Task: estimate the r2SCAN result for the recoil ejection of O from the surface of initially bare Ge(100), with buckled dimers (p(2×2)), then modified (added O: 3.1 per nm²) (kick along the outward normal to the O atom, which has 2 O-Ge bonds to the surface and lies 0.13 Å below the highest atom, 1.28 nm² cell at 0 K) (remark: Bader's method divides the host's own bonds unreliably).
Answer: average net atomic charge (Bader) per Ge atom bonded to it before the recoil is applied 0.97 e